Computed values

We ran VASP (PBEsol, Makov-Payne) on threefold-coordinated oxygen vacancy adjacent to Sc and Y in 4 nm HfO2 on 3.35 nm SiO2 and found that its binding energy is 1.62 eV, its MW is 3.00 V, its base-10 logarithm of the retention time t_ret in s is 5.65 and its log10 of the erase time in seconds is -3.16.